Cu2Al2SeS3 (space group Pm), (100) slab, against: water by band alignment in DD-RSH-CAM (as a correction to r²SCAN+rVV10) -> energy offset E_CBM − E(H⁺/H₂) at pH 7 (DD-RSH-CAM, vacuum scale) 1.10 eV, OER driving force of valence-band holes (DD-RSH-CAM, pH 7) 0.61 eV, limiting overpotential available for photocatalytic splitting of neutral water from DD-RSH-CAM 0.61 eV
Li4TiS4 (space group I222), (001) surface, against: water by band alignment in DD-RSH-CAM (as a correction to r²SCAN+rVV10) -> energy offset E_CBM − E(H⁺/H₂) at pH 7 (DD-RSH-CAM, vacuum scale) -1.34 eV, OER driving force of valence-band holes (DD-RSH-CAM, pH 7) 3.25 eV, limiting overpotential available for photocatalytic splitting of neutral water from DD-RSH-CAM -1.34 eV